DFT results

optB88-vdW//rev-vdW-DF2 run on CF3C(O)CC(CF3)O on Rh(211) (remark: the same calculation in rev-vdW-DF2 missed its lab check) finished: formation energy (against H2O(g), CH4(g), HF(g) and H2(g)) = 8.64 eV
DFT-PBEsol run on hexagonal cobalt (P63/mmc), cleavage fracture on a (0001) plane decorated with Fe_Co substitutional defects, 4.78 Fe per nm² or 1 per 4 primitive cells of the plane, neutral cell, cut between atomic planes 1.98 Å apart, with Fe on the relaxed surface after cleaving finished: work function (of the face with Fe) = 5.15 eV
RPBE run on interfacial Co in the Mo(110)/SiO2(0001) coincidence interface (crystalline SiO2, α-quartz structure, O-terminated), one solute atom per 1.19 nm², matched at 17:6 surface cells, rotated by 4.7°, SiO2 strained by -0.9% and -4.3% (remark: not checked against measurements; an idealized interface, with no sites tried inside the SiO2; the partner has distorted) finished: segregation energy from a substitutional site in bulk Mo (negative if bound) (most stable site) = -0.86 eV
transition-state theory on HSE06-D3(BJ)//r2SCAN+rVV10 run on Si(001)-(2×1) with all other surface sites capped by H, reaction SiHCl3(g) → SiCl3* + H* (dissociative adsorption) at neighbouring atoms of two dimers in one row (bare Si and bare Si), 2.36 nm² cell (remark: r2SCAN+rVV10 missed its lab check on barriers) finished: log10 of the rate of crossing the barrier in s⁻¹ (from the gas at 1 Torr, per free site, 600 °C) = 4.2, log10 of the rate of crossing the barrier in s⁻¹ (from the gas at 1 Torr, per free site, 800 °C) = 3.9, log10 of the rate of crossing the barrier in s⁻¹ (from the gas at 1 Torr, per free site, 1000 °C) = 3.7, log10 of the rate constant of crossing the barrier in s⁻¹ (from the adsorbed state, 400 °C) = 12.0, log10 of the rate constant of crossing the barrier in s⁻¹ (from the adsorbed state, 600 °C) = 12.1, log10 of the rate constant of crossing the barrier in s⁻¹ (from the adsorbed state, 800 °C) = 12.2
transition-state theory on rev-vdW-DF2//r2SCAN+rVV10 run on methylated amorphous SiO2 as a model for SiOCH, with 2.8 Si–CH3 nm⁻² and 1.4 OH nm⁻², reaction C2H3O2* + NH3 → AcOH + NH2* at a full inhibitor layer of acetic acid (bound by AcOH + OH* → C2H3O2* + H2O; 0.7 per nm²), 1.45 nm² cell, gas at 10 Pa (remark: r2SCAN+rVV10 missed its lab check on layers' densities and losses; one patch of a glass that a learned potential made; the slab may have a lower form) finished: Arrhenius activation energy of the reaction from the adsorbed state (250 °C) = 0.50 eV, log10 of the rate constant of the reaction from the adsorbed state in s⁻¹ (250 °C) = 7.7, log10 of the reverse rate constant in s⁻¹ (250 °C) = 9.1, log10 of the reaction probability per collision (250 °C) = -7.2
a collision-limit estimate on PBE0-D3(BJ) with Lindemann falloff run on gas-phase reaction HiPr-amd → CH3CH(CH3)NHC(CH3)N + CH3CHCH3, HiPr-amd: N,N'-diisopropylacetamidine (remark: not checked against measurements) finished: log10 of an upper bound on the rate constant in s⁻¹ (300 °C, in 100 Pa of N2) = -7.4
DFT-HSE06 run on wurtzite AlN with Ca on 8.33% of the cation sites and Si on 8.33% of the cation sites, stress-free, one quasi-random Al40Ca4Si4N48 cell, single domain (remark: not checked against measurements) finished: elastic constant C11 = 356 GPa, elastic constant C12 = 132 GPa, elastic constant C13 = 112 GPa, elastic constant C33 = 331 GPa, elastic constant C44 = 105 GPa
HSE06-D3(BJ) on r2SCAN+rVV10 geometries run on 5-layer stack of InSe in AbbA BccB AbbA BccB AbbA stacking, sites lettered from the bottom, anions in capitals (remark: not checked against measurements) finished: electrostatic potential step (vacuum above minus below) = 0.0 mV, out-of-plane 2D polarization (positive upward) = 0.000 pC/m